bixbyite In2O3 (Ia-3), Pt on In's site, S6-symmetric In site, charge +2, 1 unpaired electron, no free-carrier scattering, 1e20 defects/cm³; r²SCAN + T-matrix and Boltzmann transport (remark: this method missed its lab check on dopants that give free carriers; the defect's scattering is probably a little low; leaves out scattering by the defect's spin or reorientation; sensitive to a small gap between the defect's levels); avg. phonon-defect scattering rate (ΔIFC only, f = 0.5 THz) 0.032 ns⁻¹; avg. phonon-defect scattering rate (ΔIFC only, f = 1 THz) 0.41 ns⁻¹; avg. phonon-defect scattering rate (ΔIFC only, f = 1.5 THz) 1.7 ns⁻¹; avg. phonon-defect scattering rate (ΔIFC only, f = 2 THz) 5.1 ns⁻¹; avg. phonon-defect scattering rate (ΔIFC only, f = 3 THz) 29 ns⁻¹; avg. phonon-defect scattering rate (ΔIFC only, f = 4 THz) 52 ns⁻¹
C (Fd-3m), sodium interstitial (Na_i), defect charge -1, concentration 1e20 cm⁻³, carrier-phonon scattering not included; PBEsol (partly with r²SCAN force constants) + T-matrix and Boltzmann transport (remark: the same calculation in r2SCAN missed its lab check on dopants that give free carriers; from a small supercell, whose images affect the defect strongly); avg. phonon-defect scattering rate (ΔIFC only, f = 4 THz) 1.8 ns⁻¹; avg. phonon-defect scattering rate (ΔIFC only, f = 6 THz) 12 ns⁻¹; avg. phonon-defect scattering rate (ΔIFC only, f = 8 THz) 56 ns⁻¹; avg. phonon-defect scattering rate (ΔIFC only, f = 12 THz) 270 ns⁻¹; avg. phonon-defect scattering rate (ΔIFC only, f = 16 THz) 230 ns⁻¹; avg. phonon-defect scattering rate (ΔIFC only, f = 24 THz) 220 ns⁻¹
B4 OZn, platinum substitutional on zinc (Pt_Zn), neutral charge state, 2 unpaired e⁻, Pt relaxed off the lattice site, 1e20 cm⁻³; HSE06 (partly with r²SCAN force constants) + T-matrix and Boltzmann transport (remark: the same calculation in r2SCAN missed its lab check; leaves out scattering by the defect's spin or reorientation); avg. phonon-defect scattering rate (ΔIFC only, f = 1.5 THz) 110 ns⁻¹; avg. phonon-defect scattering rate (ΔIFC only, f = 2 THz) 27 ns⁻¹; avg. phonon-defect scattering rate (ΔIFC only, f = 3 THz) 39 ns⁻¹; avg. phonon-defect scattering rate (ΔIFC only, f = 4 THz) 39 ns⁻¹
4H-CSi, titanium substitutional on carbon (Ti_C), 4H, Ti on the C(h) site, off-center (interstitial–vacancy-like), q = +1, 1 unpaired electron, 1×10²⁰ cm⁻³, no free-carrier scattering; PBEsol (partly with r²SCAN force constants) + T-matrix and Boltzmann transport (remark: the same calculation in r2SCAN missed its lab check on dopants that give free carriers; the defect's scattering is probably a little low; leaves out scattering by the defect's spin or reorientation; from a small supercell, whose images affect the defect strongly); avg. phonon-defect scattering rate (ΔIFC only, f = 2 THz) 0.57 ns⁻¹; avg. phonon-defect scattering rate (ΔIFC only, f = 3 THz) 3.6 ns⁻¹; avg. phonon-defect scattering rate (ΔIFC only, f = 4 THz) 17 ns⁻¹; avg. phonon-defect scattering rate (ΔIFC only, f = 6 THz) 150 ns⁻¹; avg. phonon-defect scattering rate (ΔIFC only, f = 8 THz) 190 ns⁻¹; avg. phonon-defect scattering rate (ΔIFC only, f = 12 THz) 180 ns⁻¹
zinc-blende AsIn, boron interstitial (B_i), defect charge +1, concentration 1e20 cm⁻³, carrier-phonon scattering not included; HSE06 (partly with r²SCAN force constants) + T-matrix and Boltzmann transport (remark: the same calculation in r2SCAN missed its lab check on dopants that give free carriers; the defect's scattering is probably a little low; from a small supercell, whose images affect the defect strongly); avg. phonon-defect scattering rate (ΔIFC only, f = 0.5 THz) 0.20 ns⁻¹; avg. phonon-defect scattering rate (ΔIFC only, f = 1 THz) 21 ns⁻¹; avg. phonon-defect scattering rate (ΔIFC only, f = 1.5 THz) 56 ns⁻¹; avg. phonon-defect scattering rate (ΔIFC only, f = 2 THz) 44 ns⁻¹
monoclinic Ga2O3, gadolinium substitutional on gallium (Gd_Ga), 1 × 10²⁰ charge-neutral defects per cm³ on octahedral gallium sites; HSE06 (partly with r²SCAN force constants) + T-matrix and Boltzmann transport (remark: the same calculation in r2SCAN missed its lab check; the longest shear waves are probably too slow); avg. phonon-defect scattering rate (ΔIFC only, f = 1 THz) 0.30 ns⁻¹
β-Si3N4 (P63/m), P on N's site, 6h N site, charge -2, P relaxed off the site, no free-carrier scattering, 1e20 defects/cm³; PBEsol (partly with r²SCAN force constants) + T-matrix and Boltzmann transport (remark: the same calculation in r2SCAN missed its lab check on dopants that give free carriers; the defect's scattering is probably a little low; this method makes the pure crystal's conductivity far too high); avg. phonon-defect scattering rate (ΔIFC only, f = 2 THz) 1.0 ns⁻¹; avg. phonon-defect scattering rate (ΔIFC only, f = 3 THz) 8.9 ns⁻¹; avg. phonon-defect scattering rate (ΔIFC only, f = 4 THz) 25 ns⁻¹; avg. phonon-defect scattering rate (ΔIFC only, f = 6 THz) 190 ns⁻¹; avg. phonon-defect scattering rate (ΔIFC only, f = 8 THz) 210 ns⁻¹; avg. phonon-defect scattering rate (ΔIFC only, f = 12 THz) 180 ns⁻¹
zinc-blende ZnSe (F-43m), interstitial H, charge +1, no free-carrier scattering, 1e20 defects/cm³; PBEsol (partly with r²SCAN force constants) + T-matrix and Boltzmann transport (remark: the same calculation in r2SCAN missed its lab check on dopants that give free carriers; the defect's scattering is probably a little low; rough, as an atom is too loosely held to be harmonic); avg. phonon-defect scattering rate (ΔIFC only, f = 0.5 THz) 0.67 ns⁻¹; avg. phonon-defect scattering rate (ΔIFC only, f = 1 THz) 43 ns⁻¹; avg. phonon-defect scattering rate (ΔIFC only, f = 1.5 THz) 60 ns⁻¹; avg. phonon-defect scattering rate (ΔIFC only, f = 2 THz) 44 ns⁻¹; avg. phonon-defect scattering rate (ΔIFC only, f = 3 THz) 26 ns⁻¹
B3 AlSb, iron substitutional on aluminum (Fe_Al), charge q = 0, 2S = 5, n_def = 1×10²⁰ cm⁻³; PBEsol (partly with r²SCAN force constants) + T-matrix and Boltzmann transport (remark: the same calculation in r2SCAN missed its lab check; leaves out scattering by the defect's spin or reorientation); avg. phonon-defect scattering rate (ΔIFC only, f = 0.5 THz) 0.063 ns⁻¹; avg. phonon-defect scattering rate (ΔIFC only, f = 1 THz) 1.3 ns⁻¹; avg. phonon-defect scattering rate (ΔIFC only, f = 1.5 THz) 11 ns⁻¹; avg. phonon-defect scattering rate (ΔIFC only, f = 2 THz) 27 ns⁻¹; avg. phonon-defect scattering rate (ΔIFC only, f = 3 THz) 13 ns⁻¹
zinc-blende GaAs (F-43m), Ti on Ga's site, charge -1, 2 unpaired electrons, no free-carrier scattering, 1e20 defects/cm³; r²SCAN + T-matrix and Boltzmann transport (remark: this method missed its lab check on dopants that give free carriers; the defect's scattering is probably a little low; leaves out scattering by the defect's spin or reorientation); avg. phonon-defect scattering rate (ΔIFC only, f = 0.5 THz) 0.044 ns⁻¹; avg. phonon-defect scattering rate (ΔIFC only, f = 1 THz) 0.88 ns⁻¹; avg. phonon-defect scattering rate (ΔIFC only, f = 1.5 THz) 8.1 ns⁻¹; avg. phonon-defect scattering rate (ΔIFC only, f = 2 THz) 47 ns⁻¹; avg. phonon-defect scattering rate (ΔIFC only, f = 3 THz) 28 ns⁻¹; avg. phonon-defect scattering rate (ΔIFC only, f = 4 THz) 2.3 ns⁻¹
zinc-blende InP, platinum interstitial (Pt_i), uncharged defects, concentration 1×10^20 cm^-3; HSE06 (partly with r²SCAN force constants) + T-matrix and Boltzmann transport (remark: the same calculation in r2SCAN missed its lab check; from a small supercell, whose images affect the defect strongly; rough, as an atom is too loosely held to be harmonic); avg. phonon-defect scattering rate (ΔIFC only, f = 0.5 THz) 0.37 ns⁻¹; avg. phonon-defect scattering rate (ΔIFC only, f = 1 THz) 69 ns⁻¹; avg. phonon-defect scattering rate (ΔIFC only, f = 1.5 THz) 96 ns⁻¹; avg. phonon-defect scattering rate (ΔIFC only, f = 2 THz) 75 ns⁻¹; avg. phonon-defect scattering rate (ΔIFC only, f = 3 THz) 62 ns⁻¹
zinc-blende BP (F-43m), aluminum interstitial (Al_i), net charge +2, 1 unpaired e⁻, 1E20 defects/cc, free-carrier scattering omitted; r²SCAN + T-matrix and Boltzmann transport (remark: this method missed its lab check on dopants that give free carriers; leaves out scattering by the defect's spin or reorientation; the force constants are rough; sensitive to a small gap between the defect's levels); avg. phonon-defect scattering rate (ΔIFC only, f = 1.5 THz) 0.028 ns⁻¹; avg. phonon-defect scattering rate (ΔIFC only, f = 2 THz) 0.091 ns⁻¹; avg. phonon-defect scattering rate (ΔIFC only, f = 3 THz) 0.53 ns⁻¹; avg. phonon-defect scattering rate (ΔIFC only, f = 4 THz) 2.0 ns⁻¹; avg. phonon-defect scattering rate (ΔIFC only, f = 6 THz) 18 ns⁻¹; avg. phonon-defect scattering rate (ΔIFC only, f = 8 THz) 76 ns⁻¹